VPd₃ in P6₃/mmc by SevenNet-0 (machine-learned potential) -> softest optical mode frequency at q = 0 (negative if unstable) 39.54 cm⁻¹
Mn8Ru3Pd in P4/mmm by DFT-PBEsol (remark: doubtful) -> softest optical mode frequency at q = 0 (negative if unstable) 69.81 cm⁻¹
Nb₂TiGeC₄ in P3m1 by DFT-PBEsol -> softest optical mode frequency at q = 0 (negative if unstable) 83.68 cm⁻¹
RuPt₄NiSi₄ in Amm2 by PET-OMat-S (machine-learned potential) -> softest optical mode frequency at q = 0 (negative if unstable) 69.67 cm⁻¹
ScAgCuAl in F-43m by PET-OMat-S (machine-learned potential) -> softest optical mode frequency at q = 0 (negative if unstable) 102.0 cm⁻¹
Au₂GaSb₂ in Cmc2₁ by DFT-r2SCAN -> softest optical mode frequency at q = 0 (negative if unstable) 28.18 cm⁻¹
FeNi₅ in P-62m by SevenNet-0 (machine-learned potential) -> softest optical mode frequency at q = 0 (negative if unstable) 135.9 cm⁻¹
CdSn₄S₂Te₃ in I4/mmm by PET-MAD-S 1.6 (machine-learned potential) -> softest optical mode frequency at q = 0 (negative if unstable) -114.2 cm⁻¹
TaRu₅Al₄ in P4/mmm by PET-OMAD-S (machine-learned potential) -> softest optical mode frequency at q = 0 (negative if unstable) 69.23 cm⁻¹
KCuPS₄ in I-4 by PET-OMat-S (machine-learned potential) -> softest optical mode frequency at q = 0 (negative if unstable) 31.11 cm⁻¹
double perovskite Ba₂CdWO₆ by MACE-MPA-0 (machine-learned potential) -> softest optical mode frequency at q = 0 (negative if unstable) -108.2 cm⁻¹
NbRuCu₄ in F-43m by PET-OMat-S (machine-learned potential) -> softest optical mode frequency at q = 0 (negative if unstable) 106.9 cm⁻¹